rutile germania, Br_i diffusion, path: the lowest for long-range travel along one line, charge +1 / PBEsol (remark: not checked against measurements) / activation barrier for hopping: 0.68 eV / volume of migration, defined as +∂Em/∂p: -0.5 Å3 / biaxial strain sensitivity of the activation energy for migration, (001) plane, tension positive: -29 meV/% / minimum strain derivative of the migration barrier over orientations, uniaxial stress along [100] (tensile strain positive): -18 meV/% / maximum strain derivative of the migration barrier over orientations, uniaxial stress along [100] (tensile strain positive): 3 meV/%
H diffusion along the symmetrical [1-10] tilt boundary (Σ = 3, (112) boundary plane) in body-centred cubic Nb / PBEsol (remark: the same calculation in r2SCAN missed its lab check) / Em of interstitial H along [1-10]: 0.18 eV / Em of interstitial H along [11-1]: 0.21 eV
gas-phase reaction IrCl3 + H2O2 → Ir(OOH)Cl2 + HCl / ωB97X-D3(BJ) (remark: a ground state's spin is unsure) / d(Ir–O) of the new bond in the first product: 1.92 Å / Mayer's bond order for the new iridium-oxygen bond in the first-listed product: 1.16 / first product's Hirshfeld charge on iridium: 0.27 e
the aqueous cleavage of the Ga-O bond of [Ga(OH)3-OSi(OH)3]⁻ (a cluster model of a silicate of Ga) by HF with H3O⁺, 3 further explicit waters, etchant at 1 mol/L, its parts already together, a path on which the metal first binds the new group / PBE0-D3(BJ)/SMD//B3LYP-D4 (remark: this method missed its lab check; the change with temperature is unreliable; the metal has fewer neighbors than in many solids, so may react far more easily than its film; the metal may hold too few waters; ωB97M-V's barriers on metals are below measured ones; forms with a further bridge, which can be much lower, were left out) / log10 of the per-bond transition state theory rate in s⁻¹ at 80 °C with 1 M preformed etchant complex: 9.2
amorphous In-Ga-Zn-O (In:Ga:Zn = 1:4:1), O atom (bonded to 2 In and 2 Zn; to 2 In and 1 Zn without the defect; 3.11 Å from the defect) at an O vacancy (charge +2; the missing O was bonded to 1 Ga and 2 Zn; nearest metals Ga at 2.2 Å, Zn at 2.4 Å, Zn at 2.6 Å, Ga at 3.2 Å and Ga at 3.5 Å) / r2SCAN (remark: such values missed their lab check; a learned potential made the glass; includes a lasting rearrangement of the glass) / electric quadrupole coupling constant C_Q of the O-17 nucleus: 3.86 MHz / electric-field-gradient (EFG) asymmetry η: 0.14
bare Ta(110), surface Ta atom (bonded to 10 Ta, and to Al of the adsorbate; level with the adsorbate-free surface's top heavy atom) beside the adsorbed product of the step AlCl3 → AlCl2* + Cl*, coverage 0.81 per nm² / RPBE ΔSCF on r2SCAN+rVV10 geometries (remark: its lab check passed, but had no case like this; the product may have lower forms) / BE(Ta 4f7/2) relative to the Fermi edge with single-line experimental calibration: 21.72 eV / Ta 4f7/2 chemical shift referenced to the substrate's own Ta 4f7/2 line: 0.15 eV
amorphous Ga-Zn oxide (Ga:Zn = 1:2), interstitial H (charge 0; as H on metal; nearest metals Zn at 1.7 Å, Ga at 1.9 Å, Ga at 2.7 Å, Zn at 2.9 Å and Ga at 2.9 Å) / HSE06 (remark: not checked against measurements; a learned potential made the glass; the structure isn't a minimum in HSE06) / ½[ε(q+1/q) − ε(q/q−1)], positive if this form is never stable, counting only the hydride at -1: 2.26 eV
Co(0001) surface reaction *Co(acac)3 → *Co(acac)2 + *acac, acac: acetylacetonate / RPBE//rev-vdW-DF2 (remark: this method puts whole depositions too far uphill) / surface reaction energy ΔE, each adsorbate in its own cell: -0.06 eV
hydroxylated monoclinic HfO2(-111), with 2.3 terminal OH and 2.3 bridging OH per nm², C atom (in C2H6GaO; bonded to 3 H and C) of the adsorbed product of the step O-GaEt2* + H2O → O-GaEt(OH)* + C2H6 (earlier: GaEt3 binds at O-H and loses Et as C2H6), coverage 0.76 per nm² / r2SCAN+rVV10 (remark: the product may have lower forms) / carbon–hydrogen bond length: 1.09 Å / d_C-C: 1.53 Å / vertical offset Δz from the highest non-H atom of the pre-adsorption surface: 2.7 Å
wurtzite ZnO (P63mc), In on Zn's site next to interstitial H, net spin 1 μB at charge +1 and 0 μB at charge 0, in a metastable form at charge +1 / HISS (remark: one charge is never the lowest (negative U); the pair isn't bound at some charges; such values missed their lab check) / ΔE_rel at q = +1, initial geometry q = 0: 1.05 eV / Huang–Rhys factor in charge state +1, starting from the geometry of charge state 0: 31 / effective phonon energy ħΩ in charge state +1, along the +1/0 configuration coordinate: 30 meV / ΔE_rel at q = 0, initial geometry q = +1: 1.36 eV / Huang–Rhys factor in charge state 0, starting from the geometry of charge state +1: 32 / effective phonon energy ħΩ in charge state 0, along the +1/0 configuration coordinate: 39 meV
pristine (0001) facet of β-phase Si3N4, Hf atom (bonded to 4 N, and to 3 N of the surface) of intact adsorbed Hf(NEtMe)4, coverage 0.67 per nm² / PBEsol ΔSCF on r2SCAN+rVV10 geometries (remark: its lab check passed, but had no case like this; the surface is metastable, as it has a lower form; partly dissociated, with a bond stretched by over 18%; its calibration, in a metal, may not carry over; less sure, as electrons probably drifted into a level that the hole pulls down; less sure for a transition metal in a compound) / EB(Hf 4f7/2) (adsorbate-free surface E_vac = 0, calibrated to one experimental line): 21.75 eV
GaN(10-10) with 1 ML NH2 atop surface Ga and 1 ML H atop surface N (one per site), band of the wag of NH2 bonded to Ga (4 modes per cell) at the reacting site before the step N-H* + HfCl4 → N-HfCl3* + HCl, 1.0 nm² cell / PBEsol (remark: not checked against measurements) / integrated IR absorption intensity per cell, polarised along the surface normal: 17 km/mol
amorphous In-Ga-Zn oxide (In:Ga:Zn = 4:1:1), O atom (bonded to 1 In, 1 Ga and 1 Zn; 3.04 Å from the defect) at an O vacancy (charge +2; the missing O was bonded to 2 In and 1 Ga; nearest metals In at 2.3 Å, Ga at 2.6 Å, In at 2.8 Å, Zn at 3.0 Å and In at 3.8 Å) / r2SCAN (remark: not checked against measurements; a learned potential made the glass; without the cell's charged background, about 0.2 eV higher per unit of positive charge; with the core hole its sign may differ) / initial-state ΔBE(O 1s) vs. the O mean in the defect-free film: 0.32 eV / initial-state contribution to the O 1s binding energy shift, referenced to the same atom with no defect present: 0.53 eV
the gas-phase dissociative ionization e⁻ + BCpMe2 → BMe2 + Cp⁺ + 2 e⁻ / r2SCAN-D4//ωB97X-D3(BJ) (remark: not checked against measurements) / 0 K thermochemical limit for the reaction: 11.57 eV
bare W(110) surface, ordered monolayer of the carboxylic acid C8H8O2 (R-COOH → RCOO* + ½ H2, R = benzyl) / r2SCAN+rVV10 on rev-vdW-DF2 geometries (remark: not checked against measurements; a small difference, which magnifies errors; at one density or more, a carboxylate has bent over, and binds through its carbon too) / differential reaction energy per molecule from 4.04 to 4.72 molecules/nm² (negative = favorable): -3.0 eV
amorphous In-Ga-Zn oxide (In:Ga:Zn = 5:1:6), O atom (neighbours Zn at 2.03 Å (which has 5 O), In at 2.15 Å (5 O), In at 2.16 Å (6 O), In at 2.21 Å (5 O)), defect-free, quenched sample 5 / r2SCAN (remark: not checked against measurements; a learned potential made the glass) / initial-state ΔBE(O 1s) vs. the O mean in the defect-free film: 0.19 eV
strontium oxide (SrO) (Fm-3m), cleavage along the (211) plane, cut between atomic planes 1.05 Å apart, with Sr and O outermost on both sides / r2SCAN (remark: on a k-mesh that may miss the band edges) / calculated band-gap energy at an unrelaxed cleavage opening of 0.15 Å: 3.76 eV / calculated band-gap energy at an unrelaxed cleavage opening of 0.3 Å: 3.66 eV / calculated band-gap energy at an unrelaxed cleavage opening of 0.45 Å: 3.49 eV / calculated band-gap energy at an unrelaxed cleavage opening of 0.6 Å: 3.29 eV / calculated band-gap energy at an unrelaxed cleavage opening of 0.8 Å: 3.02 eV / calculated band-gap energy at an unrelaxed cleavage opening of 0.87 Å: 2.92 eV
HfZrO4 (Pc), Rh on Hf's site, polar orthorhombic phase, Hf and Zr in alternate (001) planes, charge +1, spin 1, about C1 symmetry / HSE06 / spin population summed over all Hf atoms: 0.00 electrons / spin population summed over all O atoms: 0.90 electrons / spin population summed over all Rh atoms: 1.09 electrons / spin population summed over all Zr atoms: 0.01 electrons
aqueous-phase reaction between NH2OH and Si2H6 forming SiH2(ONH2)(SiH3) and H2, undissociated molecules at 1 mol/L in pure water, no explicit solvent / LC-ωPBE-D3(BJ)/SMD//B3LYP-D4 (remark: checked against only a few measurements) / reaction Gibbs energy ΔrG at 25 °C: -34.0 kJ mol⁻¹
adsorbed Re cluster of size n = 6 on Ti(0001), lowest heaped or upright form / PBEsol (remark: the program warned about an electronic state; the slab's magnetism may be an artefact) / shortest Re-Re internuclear distance in the cluster: 2.46 Å / d_min(Ti_surf): 2.36 Å / Hirshfeld-partitioned net spin moment on the supported cluster: 0.0 μB / adhesion energy relative to the free cluster frozen in its supported geometry (positive = bound): 25.33 eV
product complex of the gas-phase ligand exchange Co(tmeda)Cl2 + AlI3 → Co(tmeda)ClI + AlClI2, quartet; tmeda: tetramethylethylenediamine / ωB97M-V//ωB97X-D3(BJ) (remark: not checked against measurements) / enthalpy relative to the separated reactants at 298 K: -160.0 kJ mol⁻¹
reaction Hf(CpH)Cl* → HfCl* + CpH* on Hf/N-terminated HfN(100) / r2SCAN+rVV10//rev-vdW-DF2 (remark: this method puts whole depositions too far uphill) / surface reaction energy ΔE, each adsorbate in its own cell: 0.85 eV
reaction MeCpH* → (MeCp)* + H* on Al-terminated D023-ZrAl3(110), MeCpH: 1-methylcyclopentadiene / r2SCAN+rVV10//rev-vdW-DF2 (remark: the same calculation in rev-vdW-DF2 missed its lab check) / Ea from the adsorbed reactant: 0.86 eV / TS energy vs. gas-phase reactant: -0.30 eV
amorphous ternary oxide containing gallium and zinc in a mole ratio of 2 to 1, O atom (bonded to 3 Ga; 2.85 Å from the defect) at interstitial H (charge +1; as a hydroxyl; nearest metals Zn at 2.3 Å, Ga at 2.4 Å, Zn at 2.5 Å, Ga at 2.7 Å and Ga at 3.2 Å) / r2SCAN (remark: not checked against measurements; a learned potential made the glass; includes a lasting rearrangement of the glass; without the cell's charged background, about 0.2 eV higher per unit of positive charge; with the core hole its sign may differ) / initial-state ΔBE(O 1s) vs. the O mean in the defect-free film: 0.56 eV / initial-state contribution to the O 1s binding energy shift, referenced to the same atom with no defect present: -0.01 eV